Simulation summary

- tetragonal Mo2N (I41/amd, #141), molybdenum-site zirconium (Zr_Mo): optB86b-vdW on r2SCAN geometries (remark: not checked against measurements; the host's order may not be its lowest; the perfect host can distort, which makes this less sure; may not be converged with the cell's size) heat of solution of zirconium (references: bulk Zr and bulk Mo) -1.97 eV
- Si-rich a-SiN:H with 13 at.% H (Si52N56H16 model), reaction Si-H + HCl → Si-Cl + H2 of one molecule with one Si-H bond, at one 1.49 Å bond picked as typical, with the attacked Si bonded to 1 H, 1 N and 2 Si, and the leaving H to 1 Si: rev-vdW-DF2 on r2SCAN+rVV10 geometries (remark: barely checked against measurements; the glass is a bond-switching model; probably about 0.2 eV too low, to judge by coupled cluster on molecules) barrier height ΔE‡ relative to the infinitely separated molecule and glass 1.37 eV, activation energy Ea from the lowest-energy pre-reaction state at the bond 1.44 eV
- bare Au(111), ordered monolayer of the carboxylic acid C7HF5O2 (R-COOH → RCOO* + ½ H2, R = pentafluorophenyl), 3.43 molecules per nm², 2 per cell: rev-vdW-DF2 (remark: not checked against measurements; without the herringbone reconstruction) grafting energy per molecule from the vapour onto the ungrafted surface (favourable when negative) -0.14 eV, area-normalised energy of reaction between the uncoated substrate and the vapour (negative when exothermic) -0.5 eV/nm², work function Φ of the uncoated substrate 5.49 eV
- AgCl (100), reaction Ag* + Cl* + H(Me2amd)(g) → Ag(Me2amd)* + HCl(g) (Me2amd = N,N'-dimethylacetamidinate) at a top Ag atom (originally bonded to 4 Cl), 1.81 nm² cell: ωB97M-V//r2SCAN+rVV10 (remark: not checked against measurements; the whole slab distorted, so it may not be the real surface) ΔE of ligand uptake 1.01 eV
- a-InGaZnO (In:Ga:Zn = 1:1:4), O atom (bonded to 2 In and 1 Ga at 1.88 to 2.24 Å), defect-free, quenched sample 5: LAK on r2SCAN geometries (remark: such values missed their lab check; a learned potential made the glass; the sign means little, as η is near 1) oxygen-17 quadrupolar coupling C_Q -3.65 MHz
- a-InGaZnO (In:Ga:Zn = 1:3:6), Ga atom (bonded to 3 O; to 4 O without the defect; 1.26 Å from the defect) at an O vacancy with one H 4.0 Å away (charge -1; as H on metal; the missing O was bonded to 2 Ga and 2 Zn; the metals nearest to the vacant site are Ga at 1.3 Å, Zn at 1.8 Å, Zn at 2.0 Å, Zn at 3.1 Å and Ga at 3.6 Å): HSE06 on r2SCAN geometries (remark: such values missed their lab check; a learned potential made the glass; metals trap two of the electrons, and in HSE06 such forms are almost never as stable as charge +1; includes a lasting rearrangement of the glass) ⁷¹Ga QCC (C_Q) -32.3 MHz
- bare wurtzite ZnO(10-10), ordered monolayer of the phosphonic acid C11H25O3P (R-PO(OH)2 → RPO3H* + H*, R = undecyl, H* on a surface anion), 2.98 molecules per nm², 1 per cell: BEEF-vdW on rev-vdW-DF2 geometries (remark: this kind of calculation missed its lab check; such changes were mostly too negative) work function shift ΔΦ on coating (vacuum-level step, excluding band bending) -0.48 eV
- amorphous InGaO_x (In/Ga = 3/1), O atom (bonded to 4 In; 3.29 Å from the defect) at an O vacancy holding one H (charge +1; as H on metal; the missing O was bonded to 4 In; nearest metals In at 2.2 Å, In at 2.3 Å, In at 2.3 Å, In at 2.4 Å and In at 3.6 Å): r2SCAN (remark: such values missed their lab check; a learned potential made the glass) oxygen-17 quadrupolar coupling C_Q -2.76 MHz, asymmetry ηQ of the quadrupole coupling tensor 0.26